## hexagonal GaN, silver interstitial defect (Ag_i), charge +2, spin 1/2, about Cs symmetry, nucleus: Ga with 4 N at 1.90 to 2.01 Å and 1 Ag at 2.57 Å, 2.01 Å from the atom with the most spin, mean of 2 alike
r2SCAN on HSE06 geometries results
quadrupole coupling eQVzz/h of ⁶⁹Ga: -28.6 MHz
net spin on the atom (in its Voronoi cell): -0.006 electrons

## monoclinic Ga2O3, gold on the gallium site (AuGa), charge +1, spin 1/2, on the Ga site with 6 O at a mean 2.00 Å, about C1 symmetry, nucleus: Ga with 6 O at 1.91 to 2.15 Å, 3.13 Å from the atom with the most spin
HSE06 results
quadrupole coupling eQVzz/h of ⁶⁹Ga: 9.19 MHz
field-gradient asymmetry η: 0.52
net spin on the atom (in its Voronoi cell): -0.001 electrons
net s spin on the atom (in its PAW sphere): -0.002 electrons
net p spin on the atom (in its PAW sphere): -0.001 electrons
net d spin on the atom (in its PAW sphere): 0.001 electrons